{"formula": "Ag2NiAlF7", "sg": "Imma", "xc": "r²SCAN+U", "density [g/cm³]": 5.26, "formation energy with respect to competing phases [meV per atom]": 1}
{"formula": "Ba3Y2O6", "sg": "I4/mmm", "xc": "DFT-HSE06", "ΔEf [eV per atom]": -3.05}